Calculated properties

| crystal | symmetry | method | cell volume per atom [Å3/atom] |
|---|---|---|---|
| intermetallic IrAl3 | R-3m | DFT (r2SCAN) | 15.1 |
| RbCsBrI | I4/mmm | PET-OMat-S (machine-learned potential) | 44.1 |
| AlInPSb | Pm | DFT-PBE | 28.6 |
| AlGa4As2Sb3 | P1 | DFT-PBE | 27.3 |